Calculated properties

compound, case, theory, remark, standard half-cell reduction potential versus SHE [V]
aqueous half-reaction [Cu(C4H5NO4)(H2O)3] + e⁻ ⇌ [Cu(C4H5NO4)(H2O)]⁻ + 2 H2O, "ligand, in any protonation state: iminodiacetate", ωB97M-V/C-PCM//B3LYP-D4 with no outer waters and a literature proton hydration energy, the same calculation in ωB97M-V/SMD missed its lab check, -0.22